formula & symmetry & case & method & cell volume per atom [Å³/atom] \\
\hline
Cd5Zn2Se2Te5 & R3m & +2.4% uniaxial strain along [0001] & r2SCAN & 31.8 \\
orthorhombic CdHg$_{3}$STe$_{3}$ & Amm2, No. 38 & +2% biaxial strain parallel to (001) & optPBE-vdW & 34.8 \\
trigonal O$_{8}$PbS$_{2}$Zn & P$\bar{3}$, No. 147 & - & MACE-MPA-0 (machine-learned potential) & 13.4 \\
rhombohedral CoO$_{3}$Pd & R3c, No. 161 & - & r2SCAN & 9.9 \\